We ran DFT (PBEsol) on the (010) CoFeB2 surface [Pmc21] (11.8 Å thick) (remark: doubtful: it includes the strain energy of another functional's geometry) and found that its γ_surf is 3.78 J/m².

When the (11-20) ordered In0.5Ga0.5N surface [P3m1] (5.0 Å thick) is calculated with DFT (PBEsol), the γ_surf is 1.51 J/m².

We ran PET-OMAD-S+D3(BJ) (machine-learned potential) on the (010) surface of Ga5As4Sb [Cm] (4.1 Å film) and found that its γ_surf is 0.77 J/m².

When the (001) arsenopyrite-type CoSb2 surface (5.8 Å thick) is calculated with DFT (LDA), the γ_surf is 1.07 J/m².

We ran WC on the (10-10) Ti2Zr surface [P6/mmm] (12.1 Å thick) (remark: doubtful: it includes the strain energy of another functional's geometry) and found that its γ_surf is 2.22 J/m².

We ran SevenNet-l3i5 (machine-learned potential) on the (10-10) surface of TiVC2 [R-3m] (5.2 Å film) and found that its γ_surf is 3.42 J/m².

When the (010) AlTlPAs surface [Pm] (18.7 Å thick) is calculated with r2SCAN+SOC (remark: doubtful: it includes the strain energy of another functional's geometry), the γ_surf is 0.52 J/m².

When the (100) PdPtSi surface [I-4m2] (10.1 Å thick) is calculated with SevenNet-l3i5 (machine-learned potential) (remark: doubtful), the γ_surf is 1.20 J/m².